Computed values

1. Mn2FeAg2 (#129): PBEsol phonon-limited resistivity along the most conductive direction at 300 K 57.39 μΩ·cm, magnitude of the mean spin polarization P of the phonon-limited conductivity 0.00 %, phonon-limited current spin polarization P, maximized over direction 0.00 %
2. Mg3Pd6Sn (#123): PBEsol phonon-limited resistivity along the most conductive direction at 300 K 16.05 μΩ·cm, maximum-to-minimum directional resistivity ratio 1.57, ρph(77 K) from Ziman's resistivity formula 3.73 μΩ·cm, temperature coefficient of resistivity (TCR) due to electron-phonon scattering at 300 K 0.348 % per K, electron mean free time in the Drude model at 300 K 19.1 fs, unscreened plasma energy ħω_p calculated with the PBEsol functional 3.74 eV
3. CsCu4S3 (#123): r2SCAN phonon-limited resistivity along the most conductive direction at 300 K 68.55 μΩ·cm, maximum-to-minimum directional resistivity ratio 17.35, phonon-limited resistivity at 77 K from the Ziman formula (r2SCAN) 19.46 μΩ·cm, temperature coefficient of the phonon-limited resistivity at 300 K in r2SCAN 0.352 % per K, τ_Drude (300 K, r2SCAN) 12.1 fs, Drude plasma frequency calculated with r2SCAN 2.01 eV
4. cobalt monogermanide (#189): PBEsol phonon-limited resistivity along the most conductive direction at 300 K 2.24 μΩ·cm, maximum-to-minimum directional resistivity ratio 23.74, ρph(77 K) from Ziman's resistivity formula 0.86 μΩ·cm, temperature coefficient of resistivity (TCR) due to electron-phonon scattering at 300 K 0.372 % per K, electron mean free time in the Drude model at 300 K 32.8 fs, unscreened plasma energy ħω_p calculated with the PBEsol functional 4.91 eV
5. VMn2Co3Ge2P (#38): PBEsol phonon-limited resistivity along the most conductive direction at 300 K 90.19 μΩ·cm, mean spin polarisation of the phonon-limited current 56 %, magnitude of the mean spin polarization P of the phonon-limited conductivity 56 %, phonon-limited current spin polarization P, maximized over direction 80 %
6. SrNiAl4Si2 (#166), spin-orbit: if heavy: r2SCAN phonon-limited resistivity along the most conductive direction at 300 K 22.92 μΩ·cm, maximum-to-minimum directional resistivity ratio 1.79, phonon-limited resistivity at 77 K from the Ziman formula (r2SCAN, including any spin-orbit correction) 2.99 μΩ·cm, d ln ρe-ph/dT at T = 300 K (r2SCAN, SOC-corrected where applicable) 0.391 % per K, Drude momentum relaxation time of electrons at 300 K in r2SCAN, with any spin-orbit coupling correction included 11.5 fs, r²SCAN intraband plasma frequency with spin-orbit coupling correction, if any 3.98 eV
7. Y3C12P2 (#164), spin-orbit: if heavy: r2SCAN phonon-limited resistivity along the most conductive direction at 300 K 11.86 μΩ·cm, maximum-to-minimum directional resistivity ratio 2.57, phonon-limited resistivity at 77 K from the Ziman formula (r2SCAN, including any spin-orbit correction) 1.79 μΩ·cm, d ln ρe-ph/dT at T = 300 K (r2SCAN, SOC-corrected where applicable) 0.448 % per K, Drude momentum relaxation time of electrons at 300 K in r2SCAN, with any spin-orbit coupling correction included 20.2 fs, r²SCAN intraband plasma frequency with spin-orbit coupling correction, if any 4.03 eV
8. Na2NiBeGa4As3 (#160), spin-orbit: if heavy: r2SCAN phonon-limited resistivity along the most conductive direction at 300 K 18.83 μΩ·cm, maximum-to-minimum directional resistivity ratio 640.85, phonon-limited resistivity at 77 K from the Ziman formula (r2SCAN, including any spin-orbit correction) 4.38 μΩ·cm, d ln ρe-ph/dT at T = 300 K (r2SCAN, SOC-corrected where applicable) 0.364 % per K, Drude momentum relaxation time of electrons at 300 K in r2SCAN, with any spin-orbit coupling correction included 19.7 fs, r²SCAN intraband plasma frequency with spin-orbit coupling correction, if any 2.97 eV